Simulation summary

crystal	case	functional	remark	electronic energy of the singlet relative to the quintet [eV]
gaseous NbMe2⁻	quintet, anion of: dimethylniobium	r2SCAN-D4//ωB97X-D3(BJ)	the singlet is spin-contaminated, so the true gap may differ much; a ground state's spin is unsure	0.45
gaseous Mo(PMe3)2	name: bis(trimethylphosphine)molybdenum	B2GP-PLYP-D3(BJ)//ωB97X-D3(BJ)	the singlet is spin-contaminated, so the true gap may differ much	0.39